Crystal & Symmetry & System & Theory & Specific surface energy [J/m2] \\
\hline
monoclinic Rb$_{2}$MgZn$_{2}$Se$_{4}$ (010) surface & C2/m, monoclinic & 6.0 Å thick layer & r2SCAN & 0.52 \\